Computed values

Mn3Ir4Ga (Pmmm); HSE06 hybrid DFT; density of states within about 0.2 eV of the Fermi level 0.440 states/eV per atom; spin polarisation near the Fermi level 37.80 %; largest spin moment on one atom 3.938 μB
K3Mg2F7 (No. 139), -1% (001) biaxial strain; r2SCAN meta-GGA; calculated smallest direct gap 7.985 eV
Ti3TaNb2GeSi2 (No. 44); DFT (PBEsol); volume 16 Å³ per atom
2H-tantalum disulfide; OFR2 (remark: doubtful: it includes the strain energy of another functional's geometry); energy relative to the P-6m2 structure 1.65 meV/atom
ScIrFeB2 (No. 119); DFT (PBEsol); density of states within about 0.2 eV of the Fermi level 0.751 states/eV per atom; spin polarisation near the Fermi level -35.78 %; shear modulus (Hill average) 99.71 GPa; Young's modulus (Hill average) 259.8 GPa; elastic constant C11 334.3 GPa; elastic constant C12 168.9 GPa
ilmenite-type zinc metagermanate (No. 148), (11-20) in-plane biaxial strain of -2.25%, no out-of-plane cell relaxation; r2SCAN meta-GGA; median energy of the optical transitions 11.28 eV; energy relative to the unstrained cell 15.46 meV/atom; mean in-plane stress, positive in tension -11.28 GPa
GeZnSi2O6 (No. 156); r2SCAN meta-GGA; volume 10 Å³ per atom
tungsten hexachloride (WCl6) (No. 162); evGW@r²SCAN; calculated smallest direct gap 4.006 eV
HfZr2Pt4Bi4 (No. 121), using the HfZr2Pt4Sb4 cell parameters; HSEsol; calculated smallest direct gap 1.411 eV
Sb2InSn (P4/mmm), -3% biaxial strain in the (001) plane; PET-OMAD-S (machine-learned potential); energy relative to the unstrained cell 24.02 meV/atom; mean in-plane stress, positive in tension -4.972 GPa
InAl4BN6 (Cm); r2SCAN meta-GGA; mean distance from the N site to its first shell of neighbours 1.888 Å
MgCuAgI4 (Ama2); HSE06 hybrid DFT; density 4.577 g/cm³; mean distance to the nearest neighbour 2.710 Å; lattice constant a 9.001 Å; lattice constant b 9.079 Å; lattice constant c 12.49 Å
C8H14O4 (No. 1), +1% (010) biaxial strain; r²SCAN+D3(BJ) (remark: doubtful); mean electron effective mass 6.33 electron masses
Au2GaAl2 (No. 36); v2-sregTM (remark: doubtful); density of states within about 0.2 eV of the Fermi level 0.310 states/eV per atom
C4H9NO2Se (No. 2), at 6 GPa; r²SCAN+D3(BJ) (remark: doubtful); mean electron effective mass 4.99 electron masses
3R-Lu2CCl2, [1-100] axis strained uniaxially by +1%; r²SCAN+D3(BJ); volume 20 Å³ per atom
CoPd2IrGe8 (C2), at 3 GPa; DFT (PBEsol); volume 16 Å³ per atom
Ti3Co2Ga3 (No. 189); r2SCAN meta-GGA; lattice constant a 6.644 Å; lattice constant c 2.968 Å; density 6.887 g/cm³; mean distance to the nearest neighbour 2.529 Å
CsRb3S2 (P-4m2); HSE06 hybrid DFT; calculated smallest direct gap 2.885 eV; hole mass (harmonic mean over directions) 2.260 m_e
ScCo (No. 63); r2SCAN meta-GGA; formation energy -0.1 eV per atom
MgPb2ZnTe4 (No. 25); PET-OMAD-S (machine-learned potential); formation energy -0.3 eV per atom
MgCl2, sheet; WC; electron affinity 2.0 eV
CuZr2Sb3 (No. 115), +1% (001) biaxial strain; SevenNet-l3i5 (machine-learned potential); energy relative to the unstrained cell 1.208 meV/atom; mean in-plane stress, positive in tension 0.768 GPa
BaCrO4 (I41/a), -1% uniaxial strain along [100]; DFT (PBEsol) (remark: doubtful); hole mass (harmonic mean over directions) 2.332 m_e
TaW6Ti (No. 123); PET-OMat-S (machine-learned potential); shear modulus (Hill average) 87.73 GPa; Young's modulus (Hill average) 236.2 GPa; elastic constant C11 373.0 GPa; elastic constant C12 201.1 GPa; elastic constant C13 194.3 GPa; elastic constant C33 382.5 GPa
GeSi5 (C222); HSE06 hybrid DFT; mean electron effective mass 0.34 electron masses
KBa2BiO5 (No. 71); DFT (PBEsol); lowest optical phonon at the zone centre (negative if imaginary) -30.91 cm⁻¹; mean electronic relative permittivity 4.337; long-wavelength refractive index (mean over directions) 2.083
Cd3PbSeTe3 (No. 156); DFT-LDA; mean electron effective mass 0.29 electron masses
BeTiIrGa (No. 216); PBEsol+DMFT; largest lasting moment of a d shell in the paramagnet 0.028 μB; largest instantaneous moment of a d shell 1.603 μB
Si5GeSb8 (Cc); DFT (PBEsol); formation energy 0.3 eV per atom
Ag2Al2S3Te (No. 5); HSE06 hybrid DFT; calculated band gap 2.6 eV
Mg6SnO8 (No. 225); MACE-MPA-0 (machine-learned potential); longitudinal speed of sound in a polycrystal 7.686 km/s; transverse speed of sound in a polycrystal 4.515 km/s; elastic Debye temperature 672.8 K